First-principles data

formula  symmetry  case  method  remark  result
m-ZrO₂  -  Ir-for-Zr substitution, μ_tot(q = +1) = 2 μB, μ_tot(q = 0) = 1 μB  HSE06  the spin is unsure; the host also self-traps holes; from an extrapolated curve; such barriers missed their lab check, and real ones can be far lower  ΔE_b for hole capture, q = 0 (classical, from potential energy curves along the configuration coordinate) 0.28 eV
tetragonal SrTiO3  I4/mcm  Mn on Ti's site, net spin 4 μB at charge -1 and 5 μB at charge -2  r2SCAN  the carrier changes its orbital on the way; one charge would lose its carrier to a band; depends on the cell's size; may include a distortion of the host itself; from an extrapolated curve; such barriers missed their lab check, and real ones can be far lower  classical e⁻ capture barrier (CCD curve crossing, q_initial = -1) 0.30 eV; Marcus barrier for electron capture in charge state -1 0.29 eV; ΔE_b for hole capture, q = -2 (classical, from potential energy curves along the configuration coordinate) 0.57 eV; Marcus hole-capture barrier, q = -2 0.44 eV
α-quartz SiO₂  -  Mg–vacancy complex (Mg_Si–V_O), μ_tot(q = +1) = 1 μB, μ_tot(q = 0) = 0 μB  r2SCAN  from an extrapolated curve; such barriers missed their lab check, and real ones can be far lower  ΔE_b for hole capture, q = 0 (classical, from potential energy curves along the configuration coordinate) 0.00 eV
alpha-quartz GeO₂  -  B-for-Ge substitution, μ_tot(q = 0) = 1 μB, μ_tot(q = -1) = 0 μB  HISS  the carrier changes its orbital on the way; one vibration describes it poorly; such barriers missed their lab check, and real ones can be far lower  classical e⁻ capture barrier (CCD curve crossing, q_initial = 0) 1.11 eV; Marcus barrier for electron capture in charge state 0 0.56 eV